Computed values

At the r2SCAN+rVV10 level, Ga2Se [P21/c] shows a theoretical density of 5.28 g/cm3, an E_hull (compound itself excluded from the hull) of 48 meV atom⁻¹, a cohesive energy of 3.32 eV per atom and an electronic density of states at the Fermi level N(E_F) of 0.06 per eV per atom. Experimentally, Ga2Se (phase not stated) has a density of 5.02 g/cm³.